Computed values

| Formula | Space group | Case | measured | Method | Remark | Surface energy per unit area [J/m^2] |
|---|---|---|---|---|---|---|
| (0001) Ge surface | P63/mmc | thickness t = 5.0 Å | Ge (Fd-3m): surface energy = 1.06 J/m² ({111} implied) | PET-OMAD-S (machine-learned potential) | - | 0.32 |
| (0 1 0) In2GaAlAs4 surface | Cm | thickness t = 6.3 Å | - | LAK | doubtful: it includes the strain energy of another functional's geometry | 0.69 |
| TiO2 | Pnma | (001) surface, 9.0 Å film | TiO2 (rutile, P42/mnm): mean surface energy = 2.2 J/m² (surface enthalpy) | optB88-vdW | doubtful: it includes the strain energy of another functional's geometry | 0.82 |
| β-PtI2 | P21/c | (110) surface, 10.3 Å film | - | PET-OMAD-S (machine-learned potential) | - | 0.21 |
| (0 0 1) B1 LiCl surface | - | thickness t = 12.7 Å | - | DFT (PBEsol) | - | 0.17 |
| wurtzite ZnO | P63mc | (10-10) surface, 8.4 Å film | - | MACE-MPA-0+D3(BJ) (machine-learned potential) | - | 1.19 |
| (0 0 1) orthorhombic MnP surface | Pnma | thickness t = 8.8 Å | - | DFT (LDA) | doubtful: it includes the strain energy of another functional's geometry | 2.74 |
| (1 0 0) ordered Sn0.5Ge0.5O2 surface | Pmn21 | thickness t = 9.3 Å | - | DFT (PBE) | - | 1.48 |
| (11-20) CSi3 surface | R3m | thickness t = 5.0 Å | - | MACE-MPA-0 (machine-learned potential) | - | 1.10 |
| (0 0 1) B27 TiSi surface | - | thickness t = 10.0 Å | - | DFT (PBEsol) | doubtful: it includes the strain energy of another functional's geometry | 2.70 |
| rock-salt HfC | Fm-3m | (110) surface, 19.4 Å film | HfC (phase not stated): mean surface energy = 2.13 J/m² (1723 K, multiphase equilibrium) | DFT (PBE) | doubtful: it includes the strain energy of another functional's geometry | 3.66 |
| (1 0 0) RuCuAl4 surface | I422 | thickness t = 8.9 Å | - | PET-OMAD-S (machine-learned potential) | - | 1.82 |
| (0 1 0) NbWMo surface | Fmm2 | thickness t = 9.0 Å | - | DFT (PBEsol) | - | 3.03 |
| (0 1 0) Cs2AgCuO2 surface | C2/m | thickness t = 11.8 Å | - | MACE-MPA-0 (machine-learned potential) | - | 0.18 |
| (11-20) WSiC2 surface | R3m | thickness t = 9.3 Å | - | DFT (PBEsol) | doubtful: it includes the strain energy of another functional's geometry | 2.28 |
| B2 PdAl | Pm-3m | (110) surface, 6.5 Å film | - | SevenNet-0 (machine-learned potential) | - | 1.02 |